We ran DFT (r2SCAN) on F₆NiSc [R3̄] (at p = 3 GPa) and found that its cell length a is 4.895 Å, its lattice parameter c is 13.58 Å, its mass per unit volume is 3.846 g/cm3, its mean NN distance is 1.901 Å, its d_min(Sc–first shell) is 2.012 Å and its distance from scandium to the furthest atom in its first coordination sphere is 2.012 Å.
When GeN₄SiZn₂ [I4̄2m] is calculated with hybrid DFT (HSE06), the E_f is -0.49 eV per atom.
When Mg₆PdRh₂ [P3̄m1] is calculated with rMS-RPBEl, the E_f is -0.40 eV per atom.
We ran hybrid DFT (HSE06) on Ca₄Zn [I4/mmm] and found that its mean atomic volume is 36.3 Å3/atom.
When Mn₃Nb₂Ti [P4/mmm] ([100] axis strained uniaxially by +1%) is calculated with DFT (r2SCAN), the lattice parameter c is 9.040 Å, the mass per unit volume is 7.915 g/cm3, the mean NN distance is 2.619 Å, the d_min(Mn–first shell) is 2.612 Å, the distance from manganese to the furthest atom in its first coordination sphere is 2.645 Å and the mean ε_trans is -0.203 %.
We ran hybrid DFT (HSE06) on Ag2ZnPbS4 [I-4] and found that its mean atomic volume is 24.0 Å3/atom.
When Ag₂Cu₄La [I4/mmm] is calculated with SCAN (remark: doubtful: it includes the strain energy of another functional's geometry), the E_f is -0.08 eV per atom.
When manganese orthostannate [Cmmm] is calculated with hybrid DFT (HSE06), the E_f is -1.74 eV per atom.
We ran hybrid DFT (HSE06) on AlFe₂Zr₂ [Immm] ([100] axis strained uniaxially by +3%) and found that its average DOS within approximately ±0.2 eV of the Fermi level is 0.447 states/eV per atom, its energy difference ΔE with respect to the unstrained lattice is 7.068 meV atom⁻¹ and its applied uniaxial stress (σ > 0 for tension) is 4.959 GPa.
We ran DFT (r2SCAN) on Li2ZnGeTe4 [I-42m] and found that its wavenumber of the lowest-lying optical phonon at the Brillouin zone centre (negative if imaginary) is 52.12 cm-1.
We ran DFT (r2SCAN) on Al₃As₄In₂P [R3m] (remark: without LO-TO splitting) and found that its highest optical phonon frequency at Γ is 395 cm-1.
When Zn6SeSTe4 [I222] (-2.4% biaxial strain in the (010) plane, other dimensions held) is calculated with hybrid DFT (HSE06), the theoretical minimum direct band gap is 1.419 eV, the energy difference ΔE with respect to the unstrained lattice is 12.74 meV atom⁻¹ and the direction-averaged in-plane stress σip (positive for tension) is -3.775 GPa.
We ran DFT (LDA) on AsFTe [P3m1] and found that its E_f is -0.90 eV per atom.
We ran HSE06+BSE on FInMoO₄ [C2/m] (at p = 6 GPa) and found that its Eb (lowest direct exciton) is 1.615 eV, its optical gap (lowest bright exciton) is 4.123 eV and its refractive index at 589 nm including excitonic effects is 1.951.
When BIn₂N₄Sc [C2/m] is calculated with DFT (PBEsol), the effective mass of electrons is 0.14 m_e.
When AgBr₆Ca₂Na [R3] is calculated with DFT (PBEsol), the stiffness matrix element C44 is 10.02 GPa, the Poisson's ratio (Voigt–Reuss–Hill average) is 0.368, the longitudinal wave velocity of the polycrystalline aggregate is 3.160 km s⁻¹, the transverse sound velocity vt of the polycrystalline aggregate is 1.445 km s⁻¹ and the Debye temperature derived from elastic moduli is 157.1 K.
When Al₂LaSc [P4/mmm] is calculated with hybrid DFT (HSE06), the average DOS within approximately ±0.2 eV of the Fermi level is 0.406 states/eV per atom and the average band velocity magnitude at EF is 5.072 10⁵ m/s.
When Zr6AlGa2N3 [C2/m] is calculated with r2SCAN+rVV10, the E_f is -1.25 eV per atom.
We ran hybrid DFT (HSE06) on NaGaSSe [I212121] and found that its mean atomic volume is 24.7 Å3/atom.
We ran hybrid DFT (HSE06) on Nb₃Rh [Pm3̄n] (remark: without LO-TO splitting) and found that its highest optical phonon frequency at Γ is 327 cm-1.
We ran hybrid DFT (HSE06) on magnesium cyanamide [P6₃/mmc] ([11̄00]–[0001] shear strain: +2.25%) and found that its theoretical minimum direct band gap is 5.422 eV.
When Al₂GaIn₂N₅ [I4̄m2] is calculated with DFT (PBEsol) (remark: without LO-TO splitting), the highest optical phonon frequency at Γ is 712 cm-1.
When CdHg₂S₅SeZn₃ [Cm] (+2.4% (001) biaxial strain) is calculated with PET-MAD-S 1.6+D3(BJ) (machine-learned potential), the wavenumber of the lowest-lying optical phonon at the Brillouin zone centre (negative if imaginary) is 10.31 cm-1.
We ran DFT (PBEsol) on HfN₂Nb [Pmm2] and found that its wavenumber of the lowest-lying optical phonon at the Brillouin zone centre (negative if imaginary) is 163.7 cm-1, its λ is 0.454 and its mean free path of electrons at 300 K is 4.483 nm.
We ran hybrid DFT (HSE06) on C₂MoY [P6₃/mmc] and found that its E_f is -0.23 eV per atom.
When YZn2Ga2 [I4/mmm] (at 4.5 GPa) is calculated with DFT (r2SCAN), the wavenumber of the lowest-lying optical phonon at the Brillouin zone centre (negative if imaginary) is 85.35 cm-1.
We ran hybrid DFT (HSE06) on Co₂LaLuSi₂ [Imma] and found that its E_f is -0.60 eV per atom.
When HfLuNbO₆ [P3̄1c] is calculated with HSE06+BSE (remark: doubtful), the Eb (lowest direct exciton) is 1.041 eV, the optical gap (lowest bright exciton) is 4.272 eV and the refractive index at 589 nm including excitonic effects is 2.180.
We ran PBE0 on CaCoH₆Li [F4̄3m] (+1% (110) biaxial strain) and found that its theoretical minimum direct band gap is 5.252 eV.
We ran HSE12s on Hf₃MgN₄ [Pm3̄m] and found that its theoretical electronic band gap is 0.00 eV.
When AuCoCuSn [P3m1] (at p = 5 GPa) is calculated with DFT (r2SCAN), the volume change is -3.932 %.
We ran hybrid DFT (HSE06) on O₅PbTi₂ [C2] and found that its wavenumber of the lowest-lying optical phonon at the Brillouin zone centre (negative if imaginary) is -52.82 cm-1.